Formula & System & Functional & Remark & Stable charge across the gap of monolayer MoS2 [e] \\
\hline
an O vacancy near the interface of amorphous HfO2 on monolayer MoS2 & 1.1 Å into the amorphous HfO2 from interface 1 & TASK & one site in one model; shallow levels aren't counted; the defect moves or rebonds away from this site; a lower structure may be missing & 2 \\